{"compound": "Zn3TiRh4", "space_group": "P4/mmm, tetragonal", "system": "on the lattice of Al3TiRh4", "method": "PET-OMAD-S (machine-learned potential)", "remark": "without LO-TO splitting", "ω_max(Γ) [cm⁻¹]": 271}
{"compound": "Ti3Se", "space_group": "Cmcm, orthorhombic", "method": "optB88-vdW", "remark": "doubtful: it includes the strain energy of another functional's geometry", "ΔE_f [eV atom⁻¹]": -0.63}